## trigonal Mg2Au3(0001) slab (space group No. 164), 5.6 Å thick layer
r²SCAN results
remark: doubtful: it includes the strain energy of another functional's geometry
surface energy σ: 0.74 J m⁻²

## B20 cobalt monogermanide(0 0 1) slab, 7.0 Å thick layer
PET-OMat-S (machine-learned potential) results
surface energy σ: 1.26 J m⁻²

## monoclinic SnLi(1 1 0) slab (space group No. 10), 5.4 Å thick layer
SevenNet-l3i5 (machine-learned potential) results
surface energy σ: 0.30 J m⁻²

## trigonal Zn2STe(11-20) slab (space group No. 156), 4.0 Å thick layer
GGA-PBEsol results
surface energy σ: 0.23 J m⁻²

## trigonal SnGe2SeTe2(11-20) slab (space group No. 156), 6.3 Å thick layer
GGA-PBE results
surface energy σ: 0.31 J m⁻²

## GaAlO3 (space group R-3), (0001) surface, 4.5 Å film
GGA-PBEsol results
remark: doubtful: it includes the strain energy of another functional's geometry
surface energy σ: 1.47 J m⁻²

## rhombohedral Al4GaP4As(11-20) slab (space group No. 160), 7.8 Å thick layer
AM05 results
remark: doubtful: it includes the strain energy of another functional's geometry
surface energy σ: 0.89 J m⁻²

## MnP-type nickel monosilicide(1 0 0) slab, 5.0 Å thick layer
LDA results
surface energy σ: 2.52 J m⁻²

## hcp copper(10-10) slab, 6.6 Å thick layer
GGA-PBEsol results
surface energy σ: 1.67 J m⁻²
experiment: Cu (Fm-3m): mean surface energy 1.78 J/m²

## orthorhombic Mo3W(0 1 0) slab (space group No. 71), 8.9 Å thick layer
GGA-PBEsol results
surface energy σ: 3.24 J m⁻²

## rhombohedral RuRe(10-10) slab (space group No. 166), 6.3 Å thick layer
vdW-DF-C09 results
remark: doubtful: it includes the strain energy of another functional's geometry
surface energy σ: 3.81 J m⁻²

## trigonal NiCoMn(11-20) slab (space group No. 156), 4.9 Å thick layer
MEAM (force field) results
surface energy σ: 1.83 J m⁻²

## hexagonal H4NF(10-10) slab, 11.3 Å thick layer
r2SCAN+D3(BJ) results
surface energy σ: 0.23 J m⁻²

## InAl2AsSb2 (space group P3m1), (11-20) surface, 6.6 Å film
WC results
remark: doubtful: it includes the strain energy of another functional's geometry
surface energy σ: 0.56 J m⁻²

## Fe2CoNi (space group P4/mmm), (110) surface, 6.2 Å film
EAM (force field) results
surface energy σ: 1.67 J m⁻²

## tetragonal TiZrS2(1 1 0) slab (space group No. 99), 9.8 Å thick layer
PET-OMat-S (machine-learned potential) results
surface energy σ: 0.51 J m⁻²

## tetragonal Al2InAs3(1 0 0) slab (space group No. 119), 8.2 Å thick layer
PET-OMat-S (machine-learned potential) results
surface energy σ: 0.60 J m⁻²

## orthorhombic SRO(0 0 1) slab, 5.6 Å thick layer
MACE-MPA-0 (machine-learned potential) results
surface energy σ: 1.07 J m⁻²

## CaF2-type cobalt disilicide(1 1 0) slab, 9.4 Å thick layer
rev-vdW-DF2 results
remark: doubtful: it includes the strain energy of another functional's geometry
surface energy σ: 1.97 J m⁻²

## tetragonal indium monotelluride(1 0 1) slab (space group No. 140), 10.8 Å thick layer
r²SCAN results
remark: doubtful: it includes the strain energy of another functional's geometry
surface energy σ: 0.38 J m⁻²

## marcasite-type osmium diphosphide(0 1 0) slab, 5.9 Å thick layer
PET-MAD-S 1.6 (machine-learned potential) results
surface energy σ: 2.14 J m⁻²

## orthorhombic CdCaS2O8(0 1 0) slab (space group No. 38), 3.5 Å thick layer
GGA-PBEsol results
surface energy σ: 0.34 J m⁻²

## hexagonal close-packed ruthenium metal(10-10) slab, 11.7 Å thick layer
PW91 results
remark: doubtful: it includes the strain energy of another functional's geometry
surface energy σ: 2.87 J m⁻²

## wurtzite gallium antimonide(11-20) slab (space group No. 186), 10.8 Å thick layer
GGA-PBEsol results
surface energy σ: 0.49 J m⁻²